{"formula": "CoCp2 adsorbed on Si(100)-(2×1), with one H on each dimer atom", "case": "molecular adsorbate, areal density 0.85 nm⁻²", "xc": "r2SCAN+rVV10", "remark": "the gap nearly closes, so it's sensitive to the cell and method", "Bader charge on the adsorbate (net, positive for electron loss) [e]": 0.12, "VL shift upon adsorption [eV]": -0.62, "modulus of the adsorbate's Hirshfeld-projected spin magnetic moment [Bohr magnetons]": 0.84}
{"formula": "Hf(NEtMe)4 adsorbed on bare Ru(0001)", "case": "molecular adsorbate, areal density 0.63 nm⁻²", "xc": "r2SCAN+rVV10", "Bader charge on the adsorbate (net, positive for electron loss) [e]": 0.09, "adsorbate-induced work function change [eV]": -1.69}
{"formula": "Mo((CH3)3CN)/Mo(110)", "xc": "rev-vdW-DF2", "remark": "a bond is so stretched that an adsorbate may be little more than its pieces; a ligand is bound by another atom than usual", "Bader charge on the adsorbate (net) [e]": -0.95, "work-function difference between the surface with and without the adsorbate, one adsorbate per 1.12 nm² [eV]": -0.91, "largest harmonic frequency of the adsorbed species [cm^-1]": 2999}
{"formula": "CH3COOH on the clean Ir(111) surface", "case": "molecular adsorbate, areal density 0.98 nm⁻²", "xc": "r2SCAN+rVV10", "Bader charge on the adsorbate (net, positive for electron loss) [e]": 0.04, "adsorbate-induced work function change [eV]": -1.15}
{"formula": "RhH(PF3) adsorbed on the Rh (111) facet", "xc": "rev-vdW-DF2", "remark": "a ligand is bound by another atom than usual", "Bader charge on the adsorbate (net) [e]": 0.05, "work-function difference between the surface with and without the adsorbate, one adsorbate per 1.01 nm² [eV]": -0.30, "largest harmonic frequency of the adsorbed species [cm^-1]": 1496}
{"formula": "BMe3 adsorbed on β-Si3N4(0001) with 6.0 NH2 and 6.0 NH per nm²", "case": "coverage 0.67 per nm², intact", "xc": "r2SCAN+rVV10", "Bader charge on the adsorbate (net, positive for electron loss) [e]": -0.08, "VL shift upon adsorption [eV]": 0.89}
{"formula": "H2 adsorbed on fluorinated β-Ga2O3(010), with 2.9 terminal F and 8.7 bridging F per nm²", "case": "coverage 0.73 per nm², intact", "xc": "r2SCAN+rVV10", "remark": "the surface is metastable, as it has a lower form", "Bader charge on the adsorbate (net, positive for electron loss) [e]": 0.06, "VL shift upon adsorption [eV]": -0.18}
{"formula": "adsorbed Si(CH3)2 on Al-terminated θ-CuAl2(001)", "xc": "rev-vdW-DF2", "Bader charge on the adsorbate (net) [e]": -0.96, "work-function difference between the surface with and without the adsorbate, one adsorbate per 1.46 nm² [eV]": -0.12, "largest harmonic frequency of the adsorbed species [cm^-1]": 3001}
{"formula": "SiHI adsorbed on the Cu (111) facet", "xc": "rev-vdW-DF2", "Bader charge on the adsorbate (net) [e]": 0.07, "work-function difference between the surface with and without the adsorbate, one adsorbate per 0.9 nm² [eV]": -0.20, "largest harmonic frequency of the adsorbed species [cm^-1]": 2083}
{"formula": "XeF2 on Si-CH3-terminated α-cristobalite SiO2(101) (4.9 Si-CH3 per nm²)", "case": "molecular adsorbate, areal density 0.61 nm⁻²", "xc": "r2SCAN+rVV10", "remark": "at best metastable, as a reacted form is lower in r2SCAN+rVV10", "Bader charge on the adsorbate (net, positive for electron loss) [e]": -0.01, "VL shift upon adsorption [eV]": 0.05}
{"formula": "iPr-amd adsorbed on Si-terminated CoSi2(111)", "case": "iPr-amd: N,N'-diisopropylacetamidinate", "xc": "rev-vdW-DF2", "Bader charge on the adsorbate (net) [e]": -0.81, "work-function difference between the surface with and without the adsorbate, one adsorbate per 1.49 nm² [eV]": -1.29, "largest harmonic frequency of the adsorbed species [cm^-1]": 3092}
{"formula": "C adsorbed on the Co/Si-terminated CoSi(100) surface with 15.4 preadsorbed Si atoms per nm²", "case": "supercell area of 1.17 nm²", "xc": "rev-vdW-DF2", "remark": "the surface itself rearranges", "Bader charge on the adsorbate (net) [e]": -2.63, "change in work function due to adsorption [eV]": -0.04, "largest harmonic frequency of the adsorbed species [cm^-1]": 781}
{"formula": "adsorbed Ti(NH)Cl on N/Ti-terminated TiN(100)", "xc": "rev-vdW-DF2", "Bader charge on the adsorbate (net) [e]": -0.35, "work-function difference between the surface with and without the adsorbate, one adsorbate per 1.07 nm² [eV]": 0.58, "largest harmonic frequency of the adsorbed species [cm^-1]": 3436}
{"formula": "Ni(dmap) adsorbed on Ni/Si-terminated NiSi(010) (axes b < a < c)", "case": "dmap: 1-dimethylamino-2-propoxide", "xc": "rev-vdW-DF2", "Bader charge on the adsorbate (net) [e]": -0.82, "work-function difference between the surface with and without the adsorbate, one adsorbate per 1.16 nm² [eV]": -1.22, "largest harmonic frequency of the adsorbed species [cm^-1]": 3044}
{"formula": "Al2Me6 adsorbed on hydroxylated α-Al2O3(0001), with 15.3 bridging OH per nm²", "case": "molecular adsorbate, areal density 0.73 nm⁻²", "xc": "r2SCAN+rVV10", "remark": "partly dissociated, with a bond stretched by over 18%", "Bader charge on the adsorbate (net, positive for electron loss) [e]": 0.06, "VL shift upon adsorption [eV]": 1.07}
{"formula": "adsorbed W(CO)6 on a hydroxylated wurtzite ZnO(10-10) slab with 3.0 terminal OH, 3.0 bridging OH and 3.0 H2O per square nanometre", "case": "molecular adsorbate, areal density 0.75 nm⁻²", "xc": "r2SCAN+rVV10", "Bader charge on the adsorbate (net, positive for electron loss) [e]": -0.03, "VL shift upon adsorption [eV]": 0.05}
{"formula": "GeH4 on an isolated monolayer of MoS2", "case": "molecular adsorbate, areal density 0.72 nm⁻²", "xc": "r2SCAN+rVV10", "Bader charge on the adsorbate (net, positive for electron loss) [e]": 0.00, "VL shift upon adsorption [eV]": -0.01}
{"formula": "CH3CHC* on Si-terminated IrSi(011) (setting with b < a < c)", "xc": "rev-vdW-DF2", "Bader charge on the adsorbate (net) [e]": -0.62, "work-function difference between the surface with and without the adsorbate, one adsorbate per 1.57 nm² [eV]": -0.27, "largest harmonic frequency of the adsorbed species [cm^-1]": 3013}
{"formula": "adsorbed NH2 on Al/Co-terminated CoAl(110)", "xc": "rev-vdW-DF2", "Bader charge on the adsorbate (net) [e]": -0.66, "work-function difference between the surface with and without the adsorbate, one adsorbate per 0.91 nm² [eV]": -0.44, "largest harmonic frequency of the adsorbed species [cm^-1]": 3413}
{"formula": "CF4 on W(110) with one threefold-hollow O per two surface W atoms in a (2×1) arrangement", "case": "molecular adsorbate, areal density 0.88 nm⁻²", "xc": "r2SCAN+rVV10", "Bader charge on the adsorbate (net, positive for electron loss) [e]": -0.02, "adsorbate-induced work function change [eV]": -0.09}
{"formula": "Ni(acac)2 adsorbed on Al/Ni-terminated NiAl(110) precovered with 21.9 Ni per nm²", "case": "1.64 nm² cell, acac: acetylacetonate", "xc": "rev-vdW-DF2", "remark": "the program warned about an electronic state", "Bader charge on the adsorbate (net) [e]": -0.36, "change in work function due to adsorption [eV]": -1.06, "largest harmonic frequency of the adsorbed species [cm^-1]": 3068}
{"formula": "F/m-HfO2(001), hydroxylated, 7.6 bridging OH nm⁻²", "case": "coverage of 0.95 nm⁻²", "xc": "r2SCAN+rVV10", "remark": "a bond of the surface opens", "Bader charge on the adsorbate (net, positive for electron loss) [e]": -0.77, "VL shift upon adsorption [eV]": 0.02, "modulus of the adsorbate's Hirshfeld-projected spin magnetic moment [Bohr magnetons]": 0.00}
{"formula": "MoO(NH)(OH)/β-Mo2N(001) (mixed Mo/N termination)", "xc": "rev-vdW-DF2", "Bader charge on the adsorbate (net) [e]": -1.05, "work-function difference between the surface with and without the adsorbate, one adsorbate per 1.08 nm² [eV]": -0.32, "largest harmonic frequency of the adsorbed species [cm^-1]": 3624}